| formula | system | functional | remark | initial-state In 1s binding-energy shift (relative to its element's mean in the defect-free film) [eV] | initial-state In 1s binding-energy shift (relative to the same atom without the defect) [eV] |
|---|---|---|---|---|---|
| amorphous indium gallium oxide with an atomic In:Ga ratio of 2:1 | In atom (bonded to 5 O and 1 H; to 6 O without the defect; 1.94 Å from the defect) at an O vacancy holding one H (charge +1; as H on metal; the missing O was bonded to 3 In and 1 Ga; nearest metals In at 2.1 Å, Ga at 2.1 Å, In at 2.4 Å, In at 2.6 Å and In at 3.3 Å) | r2SCAN | not checked against measurements; a learned potential made the glass; without the cell's charged background, about 0.2 eV higher per unit of positive charge; with the core hole its sign may differ | 0.20 | 0.46 |